First-principles data

GGA-PBEsol gives atomic P_ads on the (0001) face of Ru (P63/mmc, hexagonal) (unreconstructed vicinal (01-19) surface with alternating A and B steps, mean terrace width 10.5 Å, P in an hcp site at the close-packed B step (triangular microfacet), bound to 1 step-edge and 2 terrace Ru atoms, one P per 8.1 Å of step length) a height above the unrelaxed step edge of 1.56 Å, an offset from the unrelaxed step edge towards the lower terrace of -1.52 Å and a shortest P-Ru distance of 2.28 Å.
PBE0-D3(BJ) on r2SCAN+rVV10 geometries gives the reaction Si-O + CH3OH → Si-OCH3 + H-O of one molecule with one Si-O bond in SiOCN (amorphous, 11 at% H, model formula Si40O40N18C10H14) (single reaction site picked for a low TS: breaking bond 1.63 Å, first shell of attacked Si 4 O, first shell of leaving O 2 Si, angle at leaving atom 156°) (remark: barely checked against measurements; the glass is a bond-switching model; probably about 0.2 eV too low, to judge by coupled cluster on molecules) a transition-state energy (relative to the free gas and the empty glass) of 0.26 eV and an activation barrier (from the molecule's lowest state beside the bond) of 1.06 eV.
LAK on r2SCAN geometries predicts that a Ga atom (bonded to 4 O; 3.90 Å from the defect) at interstitial H (charge -1; as H on metal; nearest metals Ga at 1.7 Å, Zn at 1.8 Å, Ga at 2.7 Å, Ga at 3.1 Å and In at 3.2 Å) in amorphous In-Ga-Zn oxide (In:Ga:Zn = 2:3:1) (remark: such values missed their lab check; a learned potential made the glass; usually not the lowest form at this charge) has a quadrupole coupling C_Q of ⁷¹Ga of -8.9 MHz.
r2SCAN on HSE06 geometries predicts that ruthenium at the aluminum position (Ru(Al)) in wurtzite AlN (P63mc, hexagonal) (charge -2, spin 3/2, about C3v symmetry, nucleus: Al with 4 N at 1.82 to 1.91 Å, 3.27 Å from the atom with the most spin, mean of 3 alike) (remark: the isotropic part lacks core polarization) has an isotropic ²⁷Al hyperfine coupling a of 2.41 MHz and an axial ²⁷Al hyperfine coupling b (A∥ = a + 2b) of 0.40 MHz.
r²SCAN predicts that the magnesium–hafnium complex (Mg(Al)–Hf(Al)) in corundum (Al2O3) (lowest-energy configuration for each charge state) (remark: the supercell may bias an open shell's anisotropy; not checked against measurements) has a slope of the formation energy with tensile biaxial strain in the (001) plane (charge -1, Fermi level at the valence band top) of -600 meV/% and a slope of the formation energy with tensile strain under uniaxial stress along [100] (charge -1, Fermi level at the valence band top) of -212 meV/%.
DLPNO-CCSD(T)/CBS//B3LYP-D4 plus ωB97M-V/SMD solvation with no outer waters predicts that the formation of [Au(C2H2N3)2]⁻ from [Au(C2H3N3)(OH)] and C2H2N3⁻ in aqueous solution with release of H2O (ligand, in any protonation state: 1,2,4-triazole) (remark: the same calculation in ωB97M-V/SMD missed its lab check; the method's mean absolute error on like measurements is 9.5 log units) has a log10 of the binding constant at 25 °C of 15.4.
r2SCAN+rVV10 gives a single Sn atom adsorbed on bare Si(100) in the p(2×2) asymmetric-dimer reconstruction (remark: this method missed its lab check on barriers; the search for paths was incomplete; probably depends on the cell's size; assumes that the spin changes freely along the path) a hopping diffusion barrier in the second easiest direction of 0.460 eV.
PBE0-D3(BJ)/SMD//B3LYP-D4 predicts that the aqueous oxidation of the Si-Si bond of SiF3-SiH2CH3 (a cluster model of carbon-doped silicon) by H2O2 (3 further explicit waters, etchant at 1 mol/L, multistep oxidation) (remark: this method missed its lab check) has a Gibbs energy barrier at 25 °C (largest rise from the reactants or any minimum reached first) of 57.5 kJ/mol and a log10 of the Eyring rate per bond in s⁻¹ (25 °C, 1 mol/L of etchant) of 2.7.
rev-vdW-DF2 predicts that the band of the O-H stretch of OH bonded to two Hf (one mode per cell) at the reacting site before the step O-H* + O-MoO2Cl* → (O)2MoO2* + HCl (earlier: MoO2Cl2 binds at O-H and loses Cl as HCl) on hydroxylated monoclinic HfO2(001), with 7.6 bridging OH per nm² (1.1 nm² cell) (remark: such values missed their lab check in r2SCAN+rVV10) has a harmonic wavenumber of 3709 cm-1.
r²SCAN gives Mn impurity in HfB2 (P6/mmm, hexagonal) (Δμ_i ≤ 0 and vacancy E_f ≥ 0 as the only bounds on the rich limits, no limits from other compounds) (remark: not checked against measurements; may not be converged with the cell's size; this route is in doubt) an equilibrium activation energy of diffusion as an interstitial, from its most stable site (Hf-rich) of 7.69 eV and an equilibrium activation energy of diffusion as an interstitial, from its most stable site (B-rich) of 10.90 eV.
r2SCAN+rVV10 gives the band of the O-H stretch of weakly hydrogen-bonded OH bonded to Si (the higher in wavenumber of 2 such; 2 modes per cell) at the reacting site before the step O-SiMe3* + MoO2Cl2 → O-MoO2Cl* + SiMe3Cl (earlier: SiMe3(NMe2) binds at O-H and loses NMe2 as HNMe2) on hydroxylated α-cristobalite SiO2(101) (single silanols, 4.9 OH/nm²) (1.6 nm² supercell) (remark: such values missed their lab check in r2SCAN+rVV10; rough for a hydrogen-bonded group) an anharmonic wavenumber (Morse estimate) of 3556 cm-1.
r²SCAN predicts that an α-In2Se3-type monolayer of GaInSe2Te with Se-Ga-Te-In-Se stacking from the bottom (E(reversed) − E(polar, fourfold metal below), reversed form on its own relaxed lattice) (remark: not checked against measurements; rough, as the gap is nearly or fully closed; the gap closes away from the polar form, so it's sensitive to the k-mesh) has an energy relative to the polar form of 289.05 meV per 5-atom cell.
HSE06 ΔSCF predicts that a Si atom (bonded to 1 S at 2.15 Å and 3 Si at 2.30 to 2.36 Å; bonded to the added S; 0.9 Å into the Si from the interface) at a Si dangling bond (backed by three Si, a centre of the Pb family) with added SH (charge 0; 0.3 Å into the amorphous SiO2 from the interface) in a stack of model structure 3 for the SiO2-on-Si(001) system (remark: atoms' shifts narrowly missed their lab check; one small model of the interface; the frozen core made Si's shifts 12% too large in test molecules) has a core-level Si 2p binding-energy shift (relative to the same atom without the defect) of 0.33 eV.
rev-vdW-DF2//r2SCAN+rVV10 gives the reaction O-H* + InCl3 → O-InCl2* + HCl (first ligand exchange) on OH-terminated β-Ga2O3(010) with 5.8 terminal OH/nm² plus 5.8 bridging OH/nm² (surface cell area 1.37 nm²) (remark: not checked against measurements; a more strongly bound state lies off this path) an adsorption energy before reaction (negative if bound) of -1.84 eV.
r2SCAN+rVV10 predicts that the ligand transfer F* + BCl3 → Cl* + BFCl2, which hands Cl to a top Zn atom (originally bonded to 4 F and 1 O; already with 1 Cl in place of as many F) on fluorinated (10-10)-oriented wurtzite ZnO, fluorine areal density 11.9×10¹⁴ cm⁻² (surface unit cell of 1.34 nm²) (remark: this method missed its lab check on barriers; a barrierless path may exist; the saddle covers only part of the step; the surface is metastable, as it has a lower form) has an activation barrier (from the start of the path) of 0.08 eV, a transition-state energy (relative to the separated reactants) of -0.47 eV and a reverse barrier (from the adsorbed products) of 1.03 eV.
GGA-PBEsol gives the band of the Si-O stretch of OH bonded to Si (mixed with the motion of the slab's own bonds; bend of OH bonded to Si; 2 modes per cell) at the reacting site after the step O-H* + HfCl4 → O-HfCl3* + HCl on Si0.5Ge0.5(100), with OH on each dimer's Si and H on its Ge, on alternate sides of the row (1.2 nm² cell) (remark: one random arrangement of the alloy; the product may have lower forms) a harmonic wavenumber (intensity-weighted mean) of 872 cm-1.
BEEF-vdW on rev-vdW-DF2 geometries gives an ordered monolayer of the thiol C4H10S (R-SH → RS* + H*, R = butyl, H* on a surface anion) on bare m-ZrO2(001) surface (2.48 × 10¹⁴ molecules/cm², 2 per cell) (remark: this kind of calculation missed its lab check; such changes were mostly too negative; the surface may rebuild to a lower form) a change in work function on coating (the step in the vacuum level, with no band bending) of -0.67 eV.
HSE predicts that the vacancy–titanium complex (V(O)–Ti(In)) in bixbyite In2O3 (Ia-3, cubic) (In site with 6 O ligands, mean bond length 2.19 Å, net spin moment 1 μB when the charge is +2 and 0 μB when it is +1, metastable geometry at charge +1) (remark: a lower state was found; one charge is never the lowest (negative U); the pair isn't bound at some charges; the host also self-traps holes; such values missed their lab check) has an emission width at 0 K (hole capture at charge +1) of 0.38 eV.
HISS predicts that V_O–Cl complex near the a-HfO2/a-InGaZnO4 interface (depth in a-HfO2 = 0.0 Å, relative to interface 1) (remark: one site in one model; shallow levels aren't counted; includes a wider rearrangement of the stack) has a stable charge across the gap of amorphous InGaZnO4 of 1 e.
LC-ωPBE-D3(BJ)/SMD//B3LYP-D4 predicts that the Sn-O bond-breaking step in wet etching of a tin-oxo resist by aqueous HBr (cluster model Sn(CH3)(OH)2-OSn(OH)2CH3) (reactants plus 3 explicit H2O, preformed etchant complex conc. 1 M, incoming group attaches to the metal first) (remark: this method missed its lab check; the metal has fewer neighbors than in many solids, so may react far more easily than its film; the metal may hold too few waters; ωB97M-V's barriers on metals are below measured ones; forms with a further bridge, which can be much lower, were left out) has a Gibbs energy barrier at 25 °C (largest rise from the reactants or any minimum reached first) of 22.2 kJ/mol and a log10 of the Eyring rate per bond in s⁻¹ (25 °C, 1 mol/L of preassociated etchant) of 8.9.
transition-state theory on r2SCAN+rVV10 gives the etch step (*N)2SiF2 + CH3F(g) → (*N)SiF3 + *N(CH3) (CH3F breaking the Si-N back bond; once the site has reacted with 1 HF; the site also has a dative bond to *NH2) on β-Si3N4(0001) with 6.0 × 10¹⁴ F/cm² and 6.0 × 10¹⁴ NH/cm² (1.50 nm² supercell) (remark: this method missed its lab check on barriers) a log10 of the rate of crossing the barrier in s⁻¹ (from the gas at 1 Torr, per free site, 25 °C) of -33.6, a log10 of the rate of crossing the barrier in s⁻¹ (from the gas at 1 Torr, per free site, 250 °C) of -18.7, a log10 of the rate of crossing the barrier in s⁻¹ (from the gas at 1 Torr, per free site, 600 °C) of -10.5, a log10 of the rate constant of crossing the barrier in s⁻¹ (from the adsorbed state, 25 °C) of -28.7, a log10 of the rate constant of crossing the barrier in s⁻¹ (from the adsorbed state, 250 °C) of -12.1 and a log10 of the rate constant of crossing the barrier in s⁻¹ (from the adsorbed state, 600 °C) of -3.2.
LAK on r2SCAN geometries gives an O atom (bonded to 2 In and 1 Ga; 2.50 Å from the defect) at interstitial H (charge +1; as a hydroxyl; nearest metals Zn at 2.3 Å, In at 2.4 Å, Ga at 2.6 Å, In at 2.6 Å and Ga at 2.8 Å) in amorphous oxide with a metal composition of In:Ga:Zn = 1:2:1 (remark: such values missed their lab check; a learned potential made the glass) a quadrupole coupling C_Q of ¹⁷O of 5.43 MHz.
r2SCAN on r2SCAN+rVV10 geometries gives an unsupported 5-cation-layer (111) slab cleaved from ferroelectric o-Hf0.5Zr0.5O2 (Pca21) (polarization parallel to c, Hf and Zr on alternate planes, 1 × (O²⁻ added at the polarization's positive face and O²⁻ taken off at its negative face) per 45 Å² cell) (remark: not checked against measurements) a vacuum level at the polarization's positive face minus that at its negative face of 0.28 eV.
G0W0@ωB97X-D3(BJ)//ωB97X-D3(BJ) gives gaseous GeCl3(NSi2H6) (name: trichloro(disilylamino)germane) a binding energy of occupied level 1 (counted from the highest, with levels of like energy grouped) of 10.6 eV, a binding energy of occupied level 2 (counted from the highest, with levels of like energy grouped) of 12.1 eV, a binding energy of occupied level 3 (counted from the highest, with levels of like energy grouped) of 12.1 eV, a binding energy of occupied level 4 (counted from the highest, with levels of like energy grouped) of 12.3 eV, a binding energy of occupied level 5 (counted from the highest, with levels of like energy grouped) of 12.6 eV and a binding energy of occupied level 6 (counted from the highest, with levels of like energy grouped) of 12.7 eV.
HISS gives a Ga dangling bond with three N back-bonds plus an added O atom near the interface between Si3N4 and the polar faces of Al0.25Ga0.75N (within Al0.25Ga0.75N at 0.6 Å from interface 1, formed by Si3N4 and the metal-polar (0001) surface of Al0.25Ga0.75N) (remark: one site in one model; the site was built around H, so may be tight; a lower structure may be missing; the passivant also bonds to other atoms; not checked against measurements) a binding energy (positive if bound) relative to a free O atom (Fermi level at the VBM of Al0.25Ga0.75N) of 1.02 eV and a binding energy (positive if bound) relative to a free O atom (Fermi level at mid-gap of Al0.25Ga0.75N) of 5.62 eV.
BEEF-vdW on rev-vdW-DF2 geometries gives an ordered monolayer of the sulfonic acid C18H38O3S (R-SO3H → RSO3* + ½ H2, R = octadecyl) on bare RuAl(110) (remark: this kind of calculation missed its lab check; r2SCAN+rVV10's magnetism here may be an artefact) a packing density with the lowest energy per molecule (out of 3.19 and 3.99) of 3.19 molecules/nm².
r²SCAN gives a Ga atom (bonded to 5 O; 3.42 Å from the defect) at interstitial H (charge -1; as H on metal; nearest metals Ga at 1.7 Å, Ga at 1.9 Å, In at 3.3 Å, Ga at 3.4 Å and Ga at 3.4 Å) in non-crystalline In-Ga oxide of metal composition In:Ga = 1:2 (remark: such values missed their lab check; a learned potential made the glass; usually not the lowest form at this charge) a quadrupole coupling C_Q of ⁷¹Ga of -24.9 MHz and a field-gradient asymmetry η of 0.27.
HSE gives a C dangling bond (backed by three Si) near the interface of SiO2 on the polar faces of 4H-SiC (0.8 Å into the 4H-SiC from interface 2, the C face, (000-1), of 4H-SiC against SiO2, total charge 0, reaction: C-H → bare C + H on a nearby anion) (remark: one path at one site in one model; this method missed its lab check) a forward barrier of 2.62 eV.
r2SCAN+rVV10//rev-vdW-DF2 predicts that the loss of one H atom from adsorbed CH3CH2I to the Rh(111) surface, leaving CH3CHI* and H*, at a fluorine precoverage of 9.9 atoms per nm² (1.01 nm² surface supercell) (remark: the same calculation in rev-vdW-DF2 missed its lab check on clean surfaces' barriers; the slab's lower magnetic state isn't used) has an activation barrier from the adsorbed reactant of 0.81 eV.
ωB97M-V//ωB97X-D3(BJ) predicts that the gas-phase reaction of copper N,N'-dimethylacetamidinate, Cu(Me-amd), with atomic chlorine to form Cu(CH3NC(CH3)NCH2) and HCl (Me-amd: N,N'-dimethylacetamidinate) (remark: this method missed its lab check on activation energies; the saddle lies below the separated products) has an activation enthalpy at 298 K (from separated reactants, doublet path) of -133.7 kJ/mol.
TASK on r2SCAN geometries gives cubic BN (F-43m) with O on 3.12% of the N sites (2.7×10²¹ cm⁻³) (periodic array of neutral dopants, at the undoped r2SCAN lattice, no spin-orbit coupling) (remark: not checked against measurements) a shift on doping of the lowest level into which the conduction band edge splits of -0.655 eV, a spectral weight of the lowest level into which the conduction band edge splits of 31 %, a shift on doping of the second-lowest level into which the conduction band edge splits of 0.075 eV and a spectral weight of the second-lowest level into which the conduction band edge splits of 67 %.
r²SCAN gives Pt solute atom at the [1-10]-axis Σ11 symmetric tilt CSL boundary on the (113) plane of fcc Cu (A = 0.85 nm² per solute) (remark: only its sign was checked against measurements) a Rice-Wang change in the work of separation per solute atom (negative if embrittling) (solute left where the cleavage finds it) of 0.31 eV and a change in the work of separation per area (solute left where the cleavage finds it) of 0.06 J/m².